optB88-vdW//rev-vdW-DF2 predicts that the reaction hfac* + N2H4* → Hhfac* + NH2NH* on Rh(100) (Hhfac: hexafluoroacetylacetone (enol), hfac: hexafluoroacetylacetonate) (remark: the same calculation in rev-vdW-DF2 missed its lab check; a lower minimum lies just before the saddle) has an E_a relative to separately adsorbed reactants of 0.12 eV.

DFT (LDA) predicts that a bilayer of GaSe-type Ga2SSe (Se-Ga-Ga-S from the bottom) on ZrS2 in AbC BaaB stacking (stacking listed bottom to top, anions in uppercase, layers strained to a common in-plane lattice constant) (remark: not checked against measurements) has a computed VBM–CBM gap of 0.4 eV.

ωB97X-D3(BJ) predicts that the vapor-phase protonolysis Rh(C5H4Et)(CO)2 + PH₃ → Rh(PH₂)(CO)₂ + C5H5Et (EtCpH: 1-ethylcyclopentadiene) has an activation entropy at 298 K and 1 bar relative to the separated reactants on the singlet surface of -157.7 J/(mol K) and a zero-point energy of the singlet transition state relative to the separated reactants of -2.7 kJ mol⁻¹.

HSE06 on r2SCAN geometries gives BAs (F-43m) with 3.12% of the B atoms replaced by Sn (1.1×10²¹ cm⁻³) (periodically doped with neutral impurities, r2SCAN cell parameters from before doping, excluding SOC) (remark: not checked against measurements) an E_F − E_C (rigid-band approximation, undoped host at the same electron concentration) of 0.307 eV and a DOS(E_F) of the pristine host under equivalent rigid-band electron doping of 6.7e+21 per eV per cm³.

rev-vdW-DF2 predicts that a single Rh adatom on bare β-Mo2N(001) (remark: the same calculation in r2SCAN+rVV10 missed its lab check on metal adatoms) has an energy of adsorption from the free atom (negative for stable adsorption) of -5.606 eV.

RPBE//rev-vdW-DF2 gives the reaction Al(CH3CH(CH2)CH3)3* → Al(CH3CH(CH2)CH3)2* + CH3CH(CH2)CH3* on Al-terminated RuAl(100) precovered with 1.2 dmbd per nm² (1.61 nm² cell, dmbd: 2,3-dimethylbutadiene) (remark: the reactant is unbound in this method, so this means little) an activation energy (E_a) relative to the adsorbed reactant state of 1.80 eV.

detailed balance with unit sticking on optB88-vdW//rev-vdW-DF2 gives Al(acac)(CH3)2 adsorbed on Al/Cu-terminated θ-CuAl2(101) (acac: acetylacetonate) (remark: the same calculation in rev-vdW-DF2 missed its lab check on binding energies) a log10(k_d/s⁻¹) for desorption at 200 °C of 6.5, a log10(k_d/s⁻¹) for desorption at 300 °C of 8.8 and a log10(k_d/s⁻¹) for desorption at 400 °C of 10.5.

LAK on r2SCAN geometries predicts that a Ga atom (bonded to 5 O at 1.81 to 2.18 Å) in amorphous Ga2O3 (defect-free, quenched sample 8) (remark: such values missed their lab check; a learned potential made the glass) has a gallium-71 quadrupolar coupling C_Q of -13.4 MHz.

r2SCAN+rVV10 predicts that P21/c ZrO₂ with 3.12% of the cations replaced by Al and 3.12% by V (stress-free, Zr₃₀AlVO₆₄ SQS supercell, one configuration) (remark: not checked against measurements) has a mean optical dielectric constant of 4.93.

RPBE on r2SCAN geometries predicts that Mn in solid solution in W (space group Pm-3n, no. 223) (remark: the same calculation in r2SCAN missed its lab check) has an activation energy for interstitial diffusion at equilibrium, referenced to the most stable site of 5.35 eV.

DFT-r2SCAN predicts that a nitrogen–hafnium defect pair (N(O)–Hf(Al)) in rhombohedral AlLaO₃ (global-minimum configuration found for each charge state) (remark: rough, as the host's stress is far from linear; not checked against measurements) has a shift per unit pressure of the (+2/0) defect level measured from the valence band edge, E_T − E_V of -4 meV/GPa and a d(E_C − E_T)/dp, +2/0 level of -2 meV/GPa.

transition-state theory on r2SCAN+rVV10 gives the reaction GeH3CH3(g) → GeH2CH3* + H* (dissociative adsorption) at neighbouring atoms of two dimers in one row (bare Si and bare Si) on clean Si(001)-2×1 (2.36 nm² cell) (remark: this method missed its lab check on barriers) a log10 k_ads→TS (k in s⁻¹) at 400 °C of 9.5 and a log10 k_ads→TS (k in s⁻¹) at 600 °C of 10.1.